Vanadium (V, which isn't a vacancy) on Al's site in wurtzite AlN (space group P63mc) was studied in DD-RSH-CAM (remark: this method missed its lab check), where its highest stable charge state equals 2 e and its minimum stable charge q_min equals -1 e.
Within HSE06 ΔSCF on r²SCAN+rVV10 geometries, an O atom (in O2; bonded to O, and to Si of the surface; accepting an H bond from N) of reacted O3 (split into O2 (on Si) and H2NO (with NH2 from the slab, with no bond to the surface)) on β-Si3N4(0001) with 6.0 NH2 and 6.0 NH per nm² (coverage 0.67 per nm²) (remark: not checked against measurements; other products may be lower; less sure, as electrons probably drifted into a level that the hole pulls down) is found to have a chemical shift ΔE_b of the oxygen 1s binding energy relative to oxygen bonded to oxygen in O3 vapour of -5.13 eV.
Within LAK ΔSCF on r²SCAN geometries, a Ga atom (with a share of the trapped electrons; neighbours O at 1.82, 1.88 and 1.91 Å; nearest metal Ga at 2.63 Å; 1.57 Å from the defect) at an O vacancy (charge 0; the missing O was bonded to 1 In and 2 Ga; nearest metals Ga at 1.6 Å, Ga at 1.7 Å, In at 2.0 Å, Ga at 3.0 Å and Ga at 3.3 Å) in amorphous In-Ga-Zn oxide (In:Ga:Zn = 1:4:1) (remark: not checked against measurements; a learned potential made the glass) is found to have a Ga 2p core-level shift (CLS) from the mean Ga binding energy in the pristine film of -0.12 eV.
Bi_Ga in beta-Ga2O3 (most stable configuration of each charge state) was studied in r²SCAN (remark: not checked against measurements), where its relaxation volume for q = +1, E_F at the VBM equals 13.8 Å^3 and its relaxation volume in charge state +1 with the Fermi level at the conduction band minimum equals 21.0 Å^3.
An O atom (bonded to C, and to Ru of the surface; one of 3 alike) of intact adsorbed dicobalt hexacarbonyl tert-butylacetylene on clean RuAl(110) surface (θ = 1.00 nm⁻²) was studied in r²SCAN+rVV10 (remark: at best metastable, as a reacted form is lower), where its O–C bond length equals 1.23 Å, its bond length between adsorbate O and surface Ru equals 2.24 Å and its z coordinate relative to the highest non-hydrogen atom of the slab without adsorbate equals 2.3 Å.
An O atom (neighbours Ga at 1.92 Å (which has 5 O), Zn at 1.92 Å (4 O), Zn at 1.95 Å (4 O), In at 2.41 Å (6 O)) in In-Ga-Zn oxide (amorphous, 1:2:1 metal atomic ratio) (quenched sample no. 4, free of defects, convolved with a 1 eV broadening function, energies calibrated on the observed peak of ZnO) was studied in LAK with a full core hole on r²SCAN geometries (remark: not checked against measurements; a learned potential made the glass), where its O K-edge XAS peak cross-section (1st of 4 peaks) equals 0.99 Mb, its peak absorption cross section at the oxygen K edge (2nd peak out of 4) equals 0.71 Mb, its peak absorption cross section σ_peak at the oxygen K edge (3rd peak out of 4) equals 0.84 Mb and its photoabsorption cross-section σ at O K-edge peak 4 of 4 equals 0.40 Mb.
An O atom (bonded to Ru; one of 3 alike) of intact adsorbed RuO4 on F-terminated m-HfO2(-111) (18.3 F nm⁻²) (θ = 0.76 nm⁻²) was studied in r²SCAN ΔSCF on r²SCAN+rVV10 geometries (remark: not checked against measurements; the surface is metastable, as it has a lower form; a bond of the surface opens), where its initial-state contribution to the oxygen 1s chemical shift from oxygen bonded to ruthenium in RuO4 vapour equals 1.35 eV.
the gas-phase reaction Al(C2H5)2(MeCp) → Al(C2H5)(MeCp)(CH2) + CH3 was studied in ωB97M-V//PBE0-D3(BJ) (remark: not checked against measurements), where its molar enthalpy of reaction at 298 K equals 346.5 kJ mol⁻¹.
Within r²SCAN-D4//ωB97X-D3(BJ), the gas-phase EI fragmentation GeOF2 + e⁻ → [GeOF]⁺ + F + 2e⁻ (remark: not checked against measurements) is found to have a thermochemical onset at 0 K of 14.82 eV.
Within r²SCAN + T-matrix and Boltzmann transport, Ca_C in diamond (C) (1E20 defects/cc, defect charge -2, free-carrier scattering off) (remark: this method missed its lab check on dopants that give free carriers) is found to have a κ_lat at 300 K with boundary scattering (L = 20 nm) of 60.0 W/m-K, a κ_lat at 300 K with boundary scattering (L = 100 nm) of 156 W/m-K and a κ_lat at 300 K with boundary scattering (L = 1000 nm) of 289 W/m-K.
Within HSE06 on r²SCAN geometries, an O atom (bonded to 1 Ga and 2 Zn; 3.33 Å from the defect) at an O vacancy holding two H (charge +2; as one H on metal and a hydroxyl; the missing O was bonded to 2 In and 2 Ga; nearest metals Ga at 1.8 Å, In at 2.0 Å, Ga at 2.4 Å, In at 2.6 Å and In at 3.7 Å) in melt-quenched amorphous InGaZnO4 (quench rate 270 K/ps) (remark: such values missed their lab check; a learned potential made the glass) is found to have a ¹⁷O quadrupole coupling constant (C_Q) of 5.77 MHz.
a rutile TiO2 supercell (8 formula units) with 4 Hf substituting for Ti (fixed-strain, single-domain calculation at 0 K on one stress-free quasirandom Cm structure, a ≤ b in the ideal rutile basis) was studied in r²SCAN+rVV10 with PBEsol's Born charges and ε∞ (remark: this method missed its lab check; the cell is polar, so this may be a frozen ferroelectric's response; undoped rutile TiO2 comes out much too soft), where its average static dielectric constant equals 68.5, its static dielectric tensor component ε_aa equals 51.9, its zero-frequency dielectric constant for E ∥ b equals 51.9 and its static dielectric constant along c equals 102.
A B atom (bonded to 3 F, and to O of the surface) of intact adsorbed BF3 on TiN(111) with a complete O monolayer at the would-be N positions and 1/3 ML of H bound to O (θ = 1.08 nm⁻²) was studied in r²SCAN+rVV10 (remark: an idealized termination), where its B–F bond length equals 1.39 Å, its bond length between adsorbate B and surface O equals 1.52 Å and its z coordinate relative to the highest non-hydrogen atom of the slab without adsorbate equals 1.5 Å.
the F-43m GaAs host with beryllium incorporated at 3.12% of the gallium lattice positions (6.9×10²⁰ cm⁻³) (neutral dopants arranged periodically, fixed undoped r2SCAN cell, without spin-orbit interaction) was studied in LAK on r²SCAN geometries (remark: the same calculation in HSE06 missed its lab check), where its absorption-edge blueshift equals 0.425 eV, its hole optical effective mass equals 0.431 m₀ and its unscreened plasma frequency equals 1.48 eV.
Within GGA-PBEsol, Al_i in HfAl (space group Cmcm) (remark: not checked against measurements) is found to have an effective E_f of the defect in stoichiometric material at 300 °C of 3.09 eV.
Within r²SCAN-D4/SMD//B3LYP-D4, the Si(OH)2O(SiH2O) ring + HF2⁻ reaction (aqueous, Si-O cleavage at Si(OH)2-O, strained SiO2 cluster model) (extra explicit waters: 3, etchant: 1 M, mechanism: associative) (remark: this method missed its lab check; the change with temperature is unreliable) is found to have a log10 of the Eyring rate constant per bond (s⁻¹) at 80 °C and 1 M etchant of 9.6.
the elementary step BH2OH* + * → BHOH* + H* on Ru(0001) was studied in RPBE//rev-vdW-DF2 (remark: the top lies below the separated reactants or products), where its energy barrier for the surface reaction from the adsorbed initial state equals -0.05 eV and its transition-state energy relative to the gas-phase reactant equals -1.40 eV.
A freestanding (010) thin film (t = 0.67 nm) of NiSi (space group Pnma) (4-monolayer film, J ∥ [001], 300 K) was studied in RPBE on rescaled r²SCAN geometries (remark: not checked against measurements), where its width-normalized ballistic conductance at ΔE_F = -0.2 eV equals 4.21 G₀/nm, its width-normalized ballistic conductance at ΔE_F = -0.1 eV equals 3.71 G₀/nm, its width-normalized ballistic conductance at ΔE_F = +0.1 eV equals 4.24 G₀/nm and its width-normalized ballistic conductance at ΔE_F = +0.2 eV equals 4.47 G₀/nm.
Within r²SCAN on r²SCAN+rVV10 geometries, a surface Ir atom (bonded to 9 Ir, and to N of the adsorbate; 1.2 Å below the adsorbate-free surface's top heavy atom) beside intact adsorbed N2H4 on Ir(111), with a quarter layer of O in fcc hollows (2×2) (coverage 0.98 per nm²) is found to have an atoms-in-molecules (AIM) charge on Ir in the ground state of 0.11 e and an atoms-in-molecules (AIM) charge on Ir with the core vacancy present and its charge counted of -0.05 e.
The reaction OH* + BuSH → SBu* + H2O (BuSH = butanethiol) on a-TiO2 (4.1 OH/nm²) (1.46 nm² surface unit cell, gas-phase pressure of 10 Pa) was studied in transition-state theory on rev-vdW-DF2//r²SCAN+rVV10 (remark: this method missed its lab check on sticking probabilities; one patch of a glass that a learned potential made), where its k_B T² d ln k/dT for the reaction from the adsorbed state at 250 °C equals 0.29 eV, its log10 of the first-order rate constant for reaction of the adsorbed species, in s⁻¹, at 250 °C equals 9.0 and its log10 of the reaction probability at 250 °C equals -2.9.
Cu_Si in c-Si (charge 0, spin 1/2, about Cs symmetry, nucleus: Si with 1 Cu at 2.28 Å and 3 Si at 2.32 to 2.37 Å, 3.8 Å from the atom with the most spin) was studied in PBEsol on HSE06 geometries (remark: not the lowest state that a search found; not HSE06's ground state; a mean over unlike nuclei or directions; may be spin-contaminated; sensitive to the k-mesh), where its Voronoi atomic spin population ρ equals 0.030 electrons.
Within LAK on r²SCAN geometries, an In atom (bonded to 5 O at 2.07 to 2.22 Å) in In-Ga-Zn oxide (amorphous, 1:3:6 metal atomic ratio) (pristine structure from quench run 3) (remark: such values missed their lab check, which had only other elements; a learned potential made the glass) is found to have a quadrupole coupling constant C_Q of ¹¹⁵In of 258 MHz.
Ce_Al in alpha-Al2O3 (1E20 defects/cc, defect charge +1, free-carrier scattering off) was studied in r²SCAN + T-matrix and Boltzmann transport (remark: this method missed its lab check on dopants that give free carriers; the defect's scattering is probably a little low; may not be converged in the phonon mesh), where its κ_L (⊥ c, 300 K) equals 25.5 W/m-K and its κ_L ∥ c at 300 K equals 26.4 W/m-K.
Within r²SCAN+rVV10, the reaction Si-O + H2O → Si-OH + H-O of one molecule with one Si-O bond in P2O5-SiO2 glass with an atomic ratio Si:P of 8:1 (model composition Si32P4O74) (attack on Si bonded to 4 O, cleaving one typical 1.62 Å bond to O that bridges 2 Si at 137°) (remark: this method missed its lab check on reaction energies; the glass is a bond-switching model; includes a lasting rearrangement of the glass) is found to have a product-state energy with the free molecule plus empty glass as the zero of energy (negative = more stable) of 0.10 eV.